Compound  Space group  Case  Theory  Remark  Result
interstitially incorporated V in amorphous SiO2  -  charge state +1, averaged over cells  r2SCAN  a learned potential made the glass  Bader atomic charge of V at the TS of the hop 0.95 e; total magnetization at the diffusion saddle point 4 μ_B; closest-atom distance from V in the transition-state configuration for migration 2.16 Å; glass strain energy at the top of the migration barrier 0.58 eV
TiN  Fm-3m  vanadium on the titanium sublattice at the γus configuration for (110) slip by 1/2[1-10]  r2SCAN  -  Bader charge on V at the site closest to the fault plane 1.50 e; nearest-neighbor distance of V on the site nearest the fault plane 1.98 Å; Bader charge on V in the bulk-like region far from the fault 1.58 e; V nearest-neighbour distance far from the fault plane 2.121 Å; relaxation volume far from the fault -0.8 Å3